Computed values

Within OFR2, NiPtBa2O6 (Fm-3m) is found to have a magnetic moment per atom of 0.40 μ_B/atom.
Within r²SCAN, NiB2SiO6 (R-3) is found to have a magnetic moment per atom of 0.20 μ_B/atom.